Ca2FeNbO6 (R3) by PBE+U => magnetic moment 0.00 μB/atom
KCaBi (P4/nmm), share: 30 by HSE06 with 30% exact exchange => band gap by HSE06 with 30% exact exchange 1.51 eV
NbSiCl8 (C2/m) by DFT-HSE06 => calculated band gap 2.19 eV
Be3MnO4 (P-43m) by r²SCAN+U => largest atomic moment 3.85 μB, magnetisation 0.00 T, lead of parallel spins over the best other order -14 meV per magnetic atom
chalcopyrite copper aluminum ditelluride by DFT-HSE06 => calculated least direct gap 2.26 eV [experiment: band gap 2.06 eV (chalcopyrite, 300 K)]
ZrFe3B2 (P6/mmm) by DFT-PBE => volume 10.6 Å³/atom
fcc MoH by DFT-r2SCAN => magnetic moment 0.00 μB/atom
sodium orthoniobate (Fmm2) by DFT-r2SCAN => formation energy -2.35 eV/atom